First-principles data

crystal, space group, functional, volume [Å³/atom]
ZrPd₄Zn₅, P4/mmm, r2SCAN meta-GGA, 14.8
V6IrRh, Pm-3, DFT (PBEsol), 13.2